Relaxed structures from a DFT study of an O vacancy near the interface of amorphous La2O3 on amorphous SiO2

They can include metastable forms and reference structures, such as a clean host or a free molecule. Learned potentials proposed many of the starting structures, and made any amorphous part.

A reaction's end (HLa36O123Si35, net moment 1 μB), relaxed in r2SCAN under constraints:
195
Lattice="11 0 0 0 11 0 0 0 26.0342" pbc="T T T"
Si 1.392 3.934 0.044
O 4.612 5.797 0.033
La 4.941 10.478 0.075
O 5.751 8.125 0.281
O 0.94 8.228 0.345
La 1.368 0.91 0.466
O 7.447 10.843 0.572
O 10.003 0.481 0.798
La 8.751 3.012 0.762
O 2.756 3.385 0.808
O 0.145 3.349 0.896
La 10.343 6.447 0.87
O 3.046 10.494 1.09
La 2.836 7.077 1.369
O 6.097 3.304 1.496
O 8.806 4.973 2.176
O 5.403 10.597 2.438
O 9.502 8.249 2.505
La 7.261 9.011 2.503
O 0.951 6.131 2.552
La 6.454 5.389 2.7
O 8.584 2.045 2.841
O 1.293 0.941 2.911
O 4.101 5.741 2.923
La 10.064 0.052 3.26
La 2.677 3.873 3.293
La 6.306 1.634 3.35
O 2.804 8.327 3.362
La 3.149 10.629 3.48
O 6.391 7.502 4.023
O 3.972 2.191 4.092
La 0.143 7.538 4.175
La 9.536 3.894 4.258
O 7.991 10.181 4.438
O 6.888 4.113 4.465
O 0.931 3.705 4.823
O 0.355 9.818 4.817
O 10.122 1.619 5.026
La 4.011 7.133 4.953
O 6.4 1.514 5.641
O 3.532 4.913 5.594
O 9.926 5.823 5.626
La 1.284 1.529 5.694
O 1.765 7.323 6
La 7.445 8.454 6.105
O 2.978 10.698 6.056
La 5.314 3.494 6.153
La 8.435 0.927 6.421
La 1.391 5.117 6.743
O 5.281 8.131 6.873
La 1.252 9.392 6.989
O 8.752 3.065 7.522
O 1.525 2.76 7.636
O 7.342 10.241 7.631
O 10.621 0.196 7.797
La 8.788 5.575 7.825
La 4.817 10.428 7.782
O 8.96 7.922 7.864
O 6.214 4.908 8.02
O 5.033 1.942 8.227
O 10.898 5.151 8.608
O 2.811 9.334 8.588
O 2.851 5.352 8.856
La 4.715 6.806 9.025
La 10.576 2.609 9.085
La 7.005 2.912 9.207
La 9.292 9.828 9.203
La 3.199 2.931 9.283
O 5.154 9.133 9.842
O 8.773 1.254 10.01
O 8.529 4.527 10.087
La 1.128 5.834 10.499
O 2.589 1.064 10.559
O 1.129 3.492 10.649
O 0.255 8.814 10.779
La 2.543 9.651 10.792
O 5.998 6.47 11.084
O 3.059 7.23 11.151
O 8.516 9.633 11.427
O 6.54 2.684 11.541
O 4.035 3.715 11.571
La 6.352 8.762 11.674
La 7.908 5.212 12.099
La 8.326 1.043 12.235
La 2.024 2.249 12.431
Si 5.314 3.212 12.445
O 6.058 10.994 12.454
O 10.558 6.169 12.631
La 4.132 6.067 12.79
La 10.135 8.664 12.78
O 10.915 1.433 12.996
O 1.835 4.938 13.134
O 2.407 10.723 13.104
O 8.714 3.263 13.256
O 5.844 4.484 13.282
O 4.668 2.028 13.43
O 8.087 7.507 13.38
Si 5.285 0.525 13.761
Si 0.478 5.501 13.802
O 5.583 7.72 13.884
O 9.465 10.618 14.032
Si 10.532 0.76 14.424
Si 7.027 7.732 14.603
Si 9.351 3.418 14.718
O 10.651 4.404 14.67
Si 2.252 10.439 14.67
O 6.483 0.702 14.902
O 0.854 6.707 14.9
O 2.318 8.803 14.897
O 0.822 0.078 15.18
O 9.842 1.974 15.315
O 7.296 9.168 15.334
O 3.455 6.357 15.351
H 3.301 0.055 15.504
Si 2.147 7.368 15.607
O 8.199 4.095 15.666
O 7.305 6.606 15.748
Si 6.87 10.565 16.001
O 5.576 4.746 16.192
Si 7.173 5.126 16.364
Si 4.178 5.449 16.549
O 8.041 0.152 16.947
O 3.043 4.361 16.932
O 5.534 10.333 16.902
O 2.091 7.55 17.221
O 0.963 2.923 17.776
O 4.424 6.485 17.769
O 7.552 5.125 17.956
Si 8.382 1.106 18.192
O 7.634 2.544 18.165
Si 2.382 3.572 18.175
O 9.979 1.319 18.296
Si 3.308 7.537 18.315
Si 5.232 9.956 18.434
O 3.95 8.989 18.489
O 3.432 2.415 18.579
Si 10.785 2.607 18.846
Si 8.129 3.924 18.875
O 9.755 3.863 18.948
O 6.574 9.239 19.037
O 4.867 0.292 19.278
O 2.007 4.57 19.402
O 7.887 0.437 19.575
O 2.805 7.02 19.741
Si 3.782 1.373 19.765
Si 7.619 9.935 20.067
O 2.444 0.599 20.247
O 0.427 2.289 20.308
O 9.072 9.228 20.25
O 7.576 4.049 20.391
Si 2.544 5.621 20.503
O 4.393 2.273 20.97
Si 1.135 1.058 21.102
O 3.908 4.954 21.07
O 0.378 8.281 21.213
O 0.053 10.868 21.16
Si 10.284 9.463 21.328
O 6.793 10.011 21.442
O 1.527 5.999 21.716
Si 4.4 3.63 21.846
Si 7.452 3.844 21.983
Si 1.374 7.54 22.257
O 2.909 8.13 22.262
O 5.881 3.895 22.405
O 1.689 1.527 22.545
O 8.04 2.402 22.469
O 8.158 5.048 22.78
O 9.563 9.452 22.765
Si 6.325 10.086 22.949
O 3.469 3.42 23.158
O 4.772 9.717 23.207
Si 3.894 8.377 23.504
O 6.422 0.578 23.557
Si 2.49 2.233 23.764
O 4.936 7.197 23.842
O 0.845 7.811 23.757
O 7.206 9.053 23.822
Si 7.603 1.673 23.863
O 9.037 7.152 24.015
Si 8.796 8.73 23.966
Si 8.348 5.692 24.253
O 8.84 0.862 24.543
O 1.373 2.997 24.676
O 1.019 10.377 24.745
O 3.442 1.404 24.774
O 7.036 2.728 24.913
O 3.055 8.65 24.876
O 6.919 5.979 25.005
Si 1.353 8.854 24.965
O 9.259 4.888 25.264
Si 5.576 6.852 25.325
O 9.255 9.336 25.388
La 4.897 3.524 25.651
O 1.413 5.507 25.877
Si 8.879 10.86 25.871

A reaction's end (HLa36O123Si35, net moment 1 μB), relaxed in r2SCAN:
195
Lattice="11 0 0 0 11 0 0 0 26.0342" pbc="T T T"
O 4.577 5.779 0.015
Si 1.357 3.892 0.058
La 4.886 10.46 0.066
O 5.726 8.113 0.255
O 0.927 8.189 0.328
La 1.322 0.868 0.481
O 7.403 10.821 0.562
O 9.966 0.422 0.821
La 8.697 2.987 0.762
O 2.721 3.353 0.829
O 0.106 3.29 0.892
La 10.304 6.439 0.891
O 2.998 10.45 1.1
La 2.791 7.019 1.384
O 6.088 3.26 1.526
O 8.755 4.975 2.171
O 5.367 10.56 2.434
La 7.223 8.977 2.453
O 0.877 6.093 2.578
O 9.494 8.288 2.563
O 8.581 2.036 2.836
La 6.429 5.314 2.78
O 1.274 0.921 2.94
O 4.067 5.707 2.927
La 10.024 0.026 3.288
La 2.682 3.798 3.322
La 6.329 1.533 3.426
O 2.691 8.282 3.392
La 3.117 10.609 3.491
O 6.349 7.484 4.016
O 4.024 2.167 4.08
La 9.598 3.89 4.21
La 0.167 7.559 4.215
O 7.878 10.271 4.346
O 6.921 4.038 4.544
O 0.956 3.631 4.871
O 0.294 9.827 4.917
O 10.07 1.634 5.042
La 3.966 7.119 4.964
O 3.531 4.888 5.602
O 9.983 5.764 5.632
O 6.27 1.408 5.766
La 1.196 1.476 5.79
O 2.962 10.674 6.005
O 1.768 7.327 6.094
La 7.344 8.526 6.058
La 5.292 3.463 6.197
La 8.417 0.973 6.473
La 1.387 5.089 6.768
O 5.192 8.157 6.87
La 1.259 9.401 7.088
O 8.674 3.073 7.574
O 7.298 10.278 7.639
O 10.532 0.121 7.736
O 1.453 2.745 7.738
La 4.8 10.549 7.698
La 8.752 5.575 7.771
O 8.789 7.892 7.757
O 6.208 4.929 8.069
O 4.945 1.998 8.306
O 10.862 5.191 8.609
O 2.735 9.91 8.708
O 2.86 5.377 8.866
La 4.78 6.787 9.041
La 10.503 2.76 9.193
La 9.209 9.763 9.156
La 6.957 2.924 9.276
La 3.111 2.94 9.408
O 5.125 9.166 9.843
O 8.786 1.33 10.038
O 8.521 4.489 10.134
La 1.097 6.069 10.451
O 10.933 8.401 10.455
O 1.076 3.635 10.755
La 2.878 9.835 10.925
O 2.597 1.204 10.954
O 6.074 6.549 11.109
O 3.147 7.279 11.118
O 8.404 9.793 11.408
O 6.449 2.398 11.599
O 4.085 3.764 11.606
La 6.307 8.828 11.73
La 7.986 5.301 12.13
La 8.419 1.105 12.255
Si 5.325 3.152 12.479
La 1.925 2.576 12.603
La 10.163 8.68 12.61
O 4.831 10.532 12.595
O 10.6 6.205 12.685
La 4.202 6.084 12.77
O 1.388 9.555 13.007
O 10.988 1.354 13.056
O 8.84 3.325 13.242
O 5.962 4.437 13.219
O 1.92 5.057 13.191
O 8.116 7.548 13.343
O 4.608 2.059 13.509
Si 4.941 0.474 13.9
Si 0.546 5.592 13.851
O 5.637 7.675 13.933
O 9.363 10.65 14.015
H 2.923 0.143 14.283
Si 1.859 10.105 14.432
O 6.522 0.421 14.503
Si 10.49 0.701 14.464
Si 7.099 7.702 14.609
Si 9.455 3.442 14.72
O 10.779 4.41 14.683
O 0.931 6.788 14.946
O 9.907 1.989 15.319
O 2.519 8.87 15.274
O 0.688 10.901 15.257
O 3.53 6.336 15.384
O 7.383 9.082 15.423
O 8.297 4.069 15.684
O 7.425 6.545 15.7
Si 2.236 7.344 15.72
Si 6.915 10.55 15.851
O 5.661 4.711 16.163
Si 7.253 5.097 16.361
Si 4.261 5.4 16.554
O 8.033 0.3 16.75
O 5.589 10.42 16.801
O 3.132 4.296 16.91
O 2.139 7.35 17.34
O 0.997 2.931 17.753
O 4.53 6.4 17.799
O 7.61 5.136 17.956
Si 8.391 1.132 18.081
O 7.65 2.571 18.139
O 9.991 1.328 18.221
Si 2.414 3.579 18.168
Si 3.422 7.463 18.346
O 4.019 8.946 18.34
Si 5.266 9.96 18.315
O 3.431 2.421 18.64
Si 10.813 2.59 18.81
O 9.792 3.849 18.948
Si 8.168 3.926 18.876
O 6.592 9.229 18.945
O 4.856 0.259 19.196
O 2.029 4.64 19.337
O 7.895 0.404 19.431
Si 3.795 1.323 19.766
O 3.007 7.013 19.822
Si 7.617 9.931 19.995
O 9.061 9.224 20.233
O 2.462 0.541 20.25
O 0.463 2.25 20.265
O 7.612 4.034 20.39
Si 2.596 5.605 20.503
O 4.433 2.166 21
Si 1.148 1.022 21.087
O 3.895 4.834 21.074
O 0.05 10.848 21.142
O 0.363 8.256 21.191
Si 10.275 9.446 21.31
O 6.776 10.049 21.364
O 1.554 5.996 21.69
Si 4.42 3.535 21.861
Si 7.472 3.82 21.98
Si 1.369 7.531 22.237
O 2.886 8.156 22.247
O 5.9 3.849 22.388
O 1.687 1.501 22.536
O 8.066 2.384 22.476
O 8.161 5.029 22.782
O 9.571 9.433 22.755
Si 6.32 10.078 22.884
O 3.506 3.336 23.186
O 4.769 9.71 23.159
O 6.43 0.555 23.522
Si 3.88 8.385 23.482
O 0.841 7.784 23.741
O 7.195 9.019 23.732
Si 2.482 2.181 23.778
O 4.901 7.189 23.826
Si 7.592 1.656 23.86
Si 8.779 8.708 23.938
O 9.027 7.132 24.009
Si 8.329 5.679 24.255
O 8.825 0.857 24.565
O 1.369 2.968 24.679
O 0.971 10.349 24.747
O 3.405 1.336 24.802
O 6.996 2.702 24.904
O 3.043 8.669 24.855
O 6.888 5.968 24.98
Si 1.336 8.831 24.953
O 9.226 4.879 25.283
Si 5.543 6.835 25.306
O 9.197 9.311 25.375
La 4.872 3.495 25.697
O 1.368 5.468 25.907
Si 8.842 10.833 25.876

A reaction's end (HLa36O123Si35, net moment 1 μB), relaxed in r2SCAN:
195
Lattice="11 0 0 0 11 0 0 0 26.0342" pbc="T T T"
Si 1.346 3.908 0.064
La 4.91 10.458 0.058
O 5.717 8.107 0.254
O 0.968 8.223 0.313
La 1.332 0.874 0.46
O 7.404 10.844 0.576
O 9.969 0.438 0.799
La 8.718 3.001 0.76
O 2.723 3.367 0.814
O 0.112 3.298 0.919
La 10.318 6.483 0.873
O 3.023 10.471 1.082
La 2.807 7.047 1.378
O 6.063 3.285 1.529
O 8.781 4.997 2.161
O 5.385 10.564 2.428
O 9.523 8.312 2.543
La 7.245 8.992 2.466
O 0.898 6.131 2.558
O 8.592 2.051 2.834
La 6.467 5.335 2.771
O 1.279 0.905 2.922
O 4.107 5.742 2.913
La 10.042 0.042 3.276
La 2.743 3.828 3.304
La 6.335 1.561 3.405
O 2.741 8.305 3.386
La 3.15 10.625 3.474
O 6.413 7.483 4.012
O 4.003 2.131 4.056
La 9.637 3.92 4.185
La 0.191 7.575 4.201
O 7.925 10.255 4.363
O 6.949 4.057 4.536
O 0.994 3.68 4.821
O 0.296 9.838 4.919
O 10.112 1.665 5.034
La 4.03 7.139 4.954
O 3.596 4.9 5.587
O 9.968 5.797 5.62
O 6.321 1.437 5.726
La 1.265 1.498 5.718
O 1.799 7.338 6.047
O 2.977 10.704 6.035
La 7.493 8.49 6.063
La 5.37 3.494 6.223
La 8.447 0.993 6.452
La 1.428 5.109 6.733
O 5.335 8.154 6.817
La 1.297 9.396 7.071
O 8.706 3.054 7.644
O 7.408 10.269 7.605
O 1.535 2.76 7.657
La 4.905 10.482 7.69
O 10.607 0.209 7.816
La 8.789 5.572 7.814
O 8.927 7.906 7.854
O 6.247 4.918 8.079
O 5.066 1.968 8.306
O 10.901 5.168 8.579
O 2.943 9.449 8.588
O 2.898 5.4 8.81
La 4.815 6.847 9.028
La 10.606 2.674 9.132
La 9.297 9.82 9.212
La 3.202 2.957 9.309
La 7.013 2.931 9.359
O 5.364 9.11 9.76
O 8.864 1.35 10.11
O 8.511 4.561 10.19
La 1.173 6.049 10.393
O 0.242 8.683 10.531
O 2.533 1.167 10.719
O 1.166 3.676 10.661
La 2.746 9.74 10.819
O 3.209 7.235 11.111
O 6.108 6.544 11.161
O 4.157 3.684 11.52
O 8.549 9.821 11.506
O 6.472 2.231 11.669
La 6.379 8.848 11.713
La 8.013 5.351 12.184
La 8.547 1.117 12.31
O 4.693 10.406 12.405
La 1.974 2.556 12.46
Si 5.319 3.024 12.473
O 10.696 6.271 12.58
La 10.376 8.769 12.705
La 4.274 6.035 12.762
O 10.964 1.491 12.895
O 1.658 9.787 13.032
O 5.938 4.302 13.241
O 1.943 5.012 13.189
O 8.855 3.385 13.286
O 4.43 1.93 13.403
O 8.242 7.616 13.389
Si 4.517 0.292 13.732
Si 0.596 5.668 13.791
O 5.733 7.633 13.905
O 9.784 10.65 14.17
Si 10.799 0.866 14.401
Si 2.364 10.343 14.372
O 5.93 0.196 14.607
Si 7.181 7.733 14.618
Si 9.505 3.539 14.745
O 10.72 4.641 14.711
O 1.025 6.967 14.766
O 1.289 0.451 15.007
O 10.129 2.116 15.262
O 2.646 9.004 15.305
O 3.524 6.367 15.391
O 7.37 9.15 15.417
O 8.308 4.055 15.746
O 7.513 6.564 15.704
Si 2.286 7.467 15.658
Si 6.667 10.516 15.891
O 5.659 4.806 16.188
H 5.18 8.044 16.153
Si 7.269 5.13 16.383
O 7.779 0.507 16.544
Si 4.227 5.432 16.584
O 3.119 4.295 16.929
O 5.513 10.275 17
O 2.076 7.428 17.268
O 0.965 2.899 17.711
Si 8.268 1.165 17.937
O 4.409 6.396 17.875
O 9.876 1.356 18.044
O 7.589 5.165 17.985
O 7.541 2.589 18.191
Si 2.39 3.519 18.151
Si 3.276 7.458 18.373
O 3.889 8.924 18.545
Si 5.184 9.871 18.521
O 3.404 2.337 18.58
Si 10.74 2.553 18.72
O 9.746 3.828 18.905
Si 8.124 3.935 18.893
O 7.851 0.266 19.197
O 6.469 9.105 19.186
O 4.835 0.224 19.342
O 1.995 4.496 19.393
Si 3.754 1.323 19.791
O 2.732 6.959 19.784
Si 7.612 9.919 20.013
O 0.34 2.16 20.182
O 2.418 0.552 20.276
O 9.047 9.203 20.254
O 7.598 4.054 20.415
Si 2.49 5.545 20.516
O 4.363 2.238 20.985
Si 1.083 1.023 21.076
O 3.866 4.909 21.082
O 0.333 8.208 21.205
O 0.038 10.807 21.173
Si 10.261 9.41 21.333
O 6.922 10.296 21.422
O 1.471 5.92 21.732
Si 4.37 3.595 21.861
Si 7.428 3.816 21.997
Si 1.341 7.476 22.245
O 2.874 8.064 22.217
O 5.854 3.881 22.398
O 1.601 1.584 22.505
O 7.975 2.352 22.47
O 8.145 4.997 22.813
O 9.566 9.409 22.778
Si 6.315 10.127 22.877
O 4.766 9.687 22.988
O 3.445 3.391 23.177
Si 3.888 8.381 23.416
O 6.344 0.558 23.638
O 0.841 7.778 23.75
O 7.167 9.041 23.718
Si 2.427 2.221 23.755
O 4.925 7.212 23.806
Si 7.546 1.654 23.883
Si 8.744 8.708 23.949
O 8.979 7.131 24.021
Si 8.307 5.667 24.275
O 8.794 0.845 24.547
O 1.325 2.989 24.685
O 0.961 10.363 24.721
O 3.36 1.359 24.755
O 3.064 8.72 24.786
O 7.005 2.732 24.921
Si 1.355 8.852 24.926
O 6.862 5.941 25.002
O 9.229 4.893 25.299
Si 5.526 6.838 25.295
O 9.164 9.306 25.389
La 4.861 3.512 25.681
O 1.355 5.483 25.909
Si 8.834 10.841 25.873
O 4.528 5.792 26.007

A reaction's end (HLa36O123Si35, net moment 1 μB), relaxed in r2SCAN:
195
Lattice="11 0 0 0 11 0 0 0 26.0342" pbc="T T T"
Si 1.349 3.905 0.055
La 4.91 10.456 0.063
O 5.715 8.105 0.257
O 0.97 8.222 0.321
La 1.333 0.876 0.461
O 7.406 10.836 0.58
O 9.971 0.434 0.804
La 8.721 3 0.761
O 2.723 3.361 0.809
O 0.114 3.294 0.907
La 10.321 6.48 0.876
O 3.023 10.472 1.087
La 2.811 7.043 1.379
O 6.061 3.281 1.527
O 8.783 4.992 2.164
O 5.384 10.563 2.434
O 9.522 8.306 2.543
La 7.246 8.99 2.472
O 0.902 6.128 2.558
O 8.591 2.05 2.836
La 6.463 5.334 2.765
O 1.28 0.911 2.925
O 4.104 5.736 2.916
La 10.044 0.042 3.279
La 2.735 3.824 3.303
La 6.332 1.562 3.405
O 2.744 8.302 3.387
La 3.146 10.624 3.478
O 6.409 7.48 4.014
O 4.001 2.132 4.061
La 9.626 3.917 4.194
La 0.191 7.573 4.2
O 7.929 10.248 4.371
O 6.943 4.06 4.532
O 0.987 3.679 4.823
O 0.305 9.836 4.913
O 10.111 1.66 5.038
La 4.027 7.133 4.956
O 3.587 4.897 5.59
O 9.963 5.798 5.623
O 6.327 1.442 5.724
La 1.264 1.5 5.723
O 1.796 7.336 6.047
O 2.975 10.705 6.045
La 7.488 8.486 6.069
La 5.363 3.491 6.221
La 8.447 0.987 6.456
La 1.421 5.109 6.735
O 5.33 8.15 6.821
La 1.294 9.394 7.073
O 8.706 3.051 7.643
O 7.4 10.266 7.608
O 1.525 2.761 7.664
La 4.899 10.476 7.699
O 10.602 0.196 7.817
La 8.782 5.57 7.817
O 8.92 7.904 7.863
O 6.242 4.912 8.081
O 5.056 1.965 8.306
O 10.895 5.171 8.583
O 2.939 9.429 8.594
O 2.892 5.402 8.813
La 4.806 6.848 9.033
La 10.598 2.68 9.142
La 9.29 9.817 9.219
La 3.195 2.959 9.312
La 7.006 2.925 9.354
O 5.361 9.109 9.766
O 8.857 1.345 10.111
O 8.511 4.55 10.186
La 1.167 6.055 10.395
O 0.234 8.684 10.54
O 2.523 1.167 10.72
O 1.161 3.682 10.668
La 2.733 9.739 10.824
O 3.202 7.237 11.119
O 6.101 6.542 11.163
O 4.149 3.686 11.522
O 8.539 9.819 11.516
O 6.467 2.238 11.669
La 6.369 8.844 11.722
La 8.002 5.344 12.179
La 8.539 1.117 12.312
O 4.684 10.407 12.406
La 1.968 2.558 12.464
Si 5.312 3.026 12.474
O 10.708 6.276 12.588
La 10.367 8.768 12.714
La 4.268 6.038 12.774
O 10.954 1.495 12.893
O 1.647 9.787 13.04
O 5.931 4.304 13.245
O 1.946 5.006 13.215
O 8.85 3.389 13.287
O 4.426 1.932 13.404
O 8.235 7.593 13.387
Si 4.507 0.293 13.734
Si 0.599 5.671 13.805
O 5.72 7.631 13.917
O 9.778 10.654 14.175
Si 10.79 0.873 14.401
Si 2.356 10.352 14.375
O 5.912 0.192 14.618
Si 7.172 7.721 14.613
Si 9.497 3.546 14.747
O 10.71 4.65 14.719
O 1.029 6.97 14.78
O 1.284 0.465 15.005
O 10.119 2.122 15.261
O 2.641 9.023 15.318
O 3.542 6.405 15.398
O 7.367 9.14 15.402
O 8.297 4.059 15.747
O 7.491 6.569 15.72
Si 2.288 7.484 15.667
Si 6.64 10.484 15.892
O 5.649 4.806 16.203
Si 7.26 5.13 16.392
O 7.728 0.48 16.577
Si 4.234 5.472 16.595
O 3.11 4.362 16.973
O 5.474 10.162 16.966
O 2.079 7.444 17.278
O 0.962 2.911 17.701
O 4.451 6.484 17.843
Si 8.256 1.159 17.945
H 1.126 10.419 17.877
O 9.866 1.357 18.017
O 7.588 5.162 17.993
O 7.532 2.586 18.194
Si 2.38 3.535 18.16
Si 3.276 7.478 18.386
Si 5.176 9.864 18.518
O 3.403 2.352 18.565
O 3.863 8.947 18.613
Si 10.737 2.543 18.705
O 9.744 3.816 18.907
Si 8.122 3.929 18.897
O 7.871 0.276 19.226
O 6.472 9.117 19.183
O 4.86 0.255 19.287
O 1.974 4.471 19.43
Si 3.77 1.335 19.767
O 2.737 6.931 19.779
Si 7.613 9.921 20.021
O 0.342 2.131 20.159
O 2.445 0.554 20.268
O 9.045 9.195 20.26
O 7.599 4.048 20.42
Si 2.491 5.532 20.531
O 4.386 2.241 20.964
Si 1.098 1.008 21.06
O 3.877 4.905 21.082
O 0.327 8.187 21.21
O 0.065 10.783 21.16
Si 10.266 9.399 21.332
O 6.915 10.29 21.427
O 1.482 5.913 21.751
Si 4.382 3.587 21.856
Si 7.434 3.81 22.002
O 2.872 8.068 22.22
Si 1.342 7.47 22.255
O 5.86 3.874 22.405
O 1.605 1.575 22.492
O 7.982 2.347 22.475
O 8.151 4.993 22.815
O 9.573 9.415 22.779
Si 6.316 10.124 22.885
O 4.766 9.685 22.999
O 3.451 3.376 23.165
Si 3.887 8.38 23.421
O 6.347 0.556 23.644
Si 2.429 2.211 23.745
O 7.172 9.038 23.721
O 4.922 7.208 23.809
O 0.842 7.777 23.758
Si 7.551 1.651 23.888
Si 8.751 8.708 23.948
O 8.986 7.131 24.013
Si 8.313 5.669 24.275
O 8.798 0.841 24.553
O 3.359 1.351 24.75
O 1.33 2.988 24.674
O 0.962 10.362 24.726
O 3.064 8.718 24.793
O 7.01 2.731 24.924
Si 1.355 8.852 24.933
O 6.869 5.947 25.001
O 9.232 4.896 25.301
Si 5.529 6.836 25.296
O 9.17 9.303 25.39
La 4.862 3.506 25.677
O 1.36 5.481 25.905
Si 8.837 10.836 25.878
O 4.536 5.786 26.01

A reaction's end (HLa36O123Si35, net moment 1 μB), relaxed in r2SCAN:
195
Lattice="11 0 0 0 11 0 0 0 26.0342" pbc="T T T"
O 4.575 5.778 0.015
Si 1.351 3.894 0.055
La 4.883 10.461 0.067
O 5.72 8.113 0.261
O 0.93 8.192 0.328
La 1.318 0.87 0.476
O 7.4 10.817 0.568
O 9.963 0.424 0.819
La 8.698 2.991 0.764
O 2.717 3.353 0.824
O 0.103 3.29 0.893
La 10.301 6.445 0.889
O 2.994 10.454 1.097
La 2.789 7.02 1.383
O 6.073 3.261 1.528
O 8.75 4.976 2.17
O 5.36 10.561 2.432
La 7.215 8.977 2.455
O 0.874 6.098 2.573
O 9.486 8.287 2.556
O 8.573 2.038 2.836
La 6.422 5.317 2.775
O 1.267 0.921 2.937
O 4.061 5.706 2.928
La 10.016 0.028 3.285
La 2.676 3.799 3.318
La 6.32 1.535 3.423
O 2.691 8.283 3.39
La 3.11 10.609 3.49
O 6.337 7.484 4.018
O 4.009 2.162 4.081
La 9.584 3.89 4.213
La 0.155 7.559 4.21
O 7.872 10.269 4.346
O 6.912 4.046 4.542
O 0.945 3.636 4.86
O 0.285 9.826 4.908
O 10.065 1.633 5.043
La 3.955 7.114 4.967
O 3.519 4.883 5.6
O 9.971 5.764 5.633
O 6.27 1.416 5.758
La 1.197 1.481 5.777
O 2.944 10.684 6.01
O 1.752 7.325 6.082
La 7.33 8.522 6.06
La 5.287 3.466 6.196
La 8.412 0.964 6.473
La 1.367 5.092 6.758
O 5.181 8.154 6.879
La 1.234 9.396 7.084
O 8.661 3.063 7.578
O 7.277 10.277 7.635
O 10.508 0.096 7.748
O 1.44 2.744 7.73
La 4.785 10.548 7.699
La 8.733 5.566 7.775
O 8.757 7.881 7.763
O 6.187 4.92 8.081
O 4.936 1.991 8.297
O 10.846 5.184 8.604
O 2.738 9.828 8.692
O 2.849 5.397 8.852
La 4.766 6.805 9.051
La 10.497 2.757 9.197
La 9.175 9.752 9.169
La 6.947 2.907 9.28
La 3.109 2.967 9.384
O 5.127 9.2 9.876
O 8.776 1.327 10.047
O 8.506 4.479 10.133
La 1.081 6.081 10.437
O 10.885 8.383 10.436
O 1.083 3.645 10.737
O 2.597 1.208 10.905
La 2.867 9.838 10.913
O 6.064 6.57 11.123
O 3.145 7.274 11.117
O 8.374 9.801 11.438
O 6.434 2.361 11.605
O 4.084 3.754 11.593
La 6.278 8.843 11.772
La 7.978 5.307 12.124
La 8.432 1.107 12.263
Si 5.317 3.138 12.472
La 1.927 2.565 12.574
La 10.146 8.668 12.613
O 10.603 6.2 12.661
O 4.73 10.483 12.697
La 4.195 6.075 12.77
O 1.363 9.517 12.945
O 10.934 1.401 12.957
O 5.955 4.422 13.21
O 1.913 5.039 13.195
O 8.816 3.344 13.253
O 8.11 7.532 13.348
O 4.585 2.057 13.506
Si 0.543 5.601 13.84
Si 4.883 0.491 13.932
O 5.638 7.651 13.963
O 9.457 10.639 14.037
Si 1.973 10.142 14.294
Si 10.562 0.742 14.404
O 6.448 0.38 14.526
Si 7.105 7.684 14.622
Si 9.451 3.458 14.722
O 10.751 4.454 14.695
O 0.935 6.82 14.907
O 0.878 0.062 15.125
H 4.031 0.264 15.107
O 2.546 8.895 15.206
O 9.957 2.006 15.281
O 3.519 6.342 15.371
O 7.404 9.076 15.414
O 8.287 4.042 15.71
O 7.449 6.534 15.715
Si 2.241 7.38 15.679
Si 6.905 10.528 15.863
O 5.652 4.727 16.164
Si 7.249 5.088 16.373
Si 4.249 5.417 16.549
O 8.023 0.317 16.724
O 5.604 10.367 16.835
O 3.125 4.31 16.915
O 2.131 7.403 17.3
O 0.989 2.938 17.742
O 4.509 6.425 17.789
O 7.594 5.127 17.97
Si 8.387 1.129 18.065
O 9.987 1.332 18.193
O 7.637 2.561 18.153
Si 2.411 3.571 18.161
Si 3.392 7.48 18.335
O 3.998 8.957 18.384
Si 5.265 9.945 18.354
O 3.424 2.402 18.612
Si 10.807 2.589 18.798
Si 8.156 3.917 18.887
O 9.781 3.842 18.951
O 6.577 9.203 18.996
O 4.869 0.265 19.209
O 7.908 0.377 19.405
O 2.03 4.608 19.354
Si 3.795 1.327 19.759
O 2.95 7.008 19.796
Si 7.622 9.925 20.01
O 0.455 2.237 20.25
O 2.467 0.542 20.252
O 9.06 9.208 20.251
O 7.602 4.027 20.4
Si 2.584 5.6 20.501
O 4.423 2.193 20.982
Si 1.146 1.019 21.081
O 3.904 4.864 21.075
O 0.054 10.839 21.136
O 0.364 8.247 21.197
Si 10.28 9.439 21.319
O 6.8 10.098 21.383
O 1.546 5.983 21.694
Si 4.41 3.553 21.857
Si 7.46 3.814 21.989
Si 1.369 7.518 22.241
O 2.89 8.135 22.245
O 5.888 3.851 22.4
O 1.673 1.506 22.531
O 8.047 2.374 22.481
O 8.155 5.02 22.79
O 9.583 9.436 22.767
Si 6.319 10.086 22.894
O 4.769 9.702 23.144
O 3.486 3.348 23.173
Si 3.883 8.378 23.478
O 6.408 0.556 23.556
O 0.845 7.778 23.745
O 7.196 9.023 23.732
Si 2.47 2.188 23.77
O 4.908 7.187 23.828
Si 7.582 1.654 23.872
Si 8.78 8.709 23.942
O 9.024 7.132 24.002
Si 8.329 5.679 24.258
O 8.816 0.849 24.566
O 1.359 2.971 24.676
O 0.972 10.347 24.743
O 3.398 1.345 24.792
O 6.999 2.708 24.913
O 3.046 8.669 24.85
O 6.894 5.973 24.994
Si 1.338 8.83 24.951
O 9.231 4.881 25.283
Si 5.543 6.835 25.311
O 9.194 9.305 25.383
La 4.865 3.494 25.694
O 1.364 5.47 25.905
Si 8.838 10.829 25.88
